First-principles data

AuW3 (#223) (-0.8% uniaxial deformation along [111]) was studied in r2SCAN, where its mean atomic volume equals 16.0 Å^3/atom.
Mn2WB4 (#71) (+4.5% equibiaxial strain in (010)) was studied in PBEsol+DMFT, where its maximum long-time d-shell magnetic moment in the paramagnetic phase equals 1.429 μ_B and its largest instantaneous d-shell moment m_inst equals 2.316 μ_B.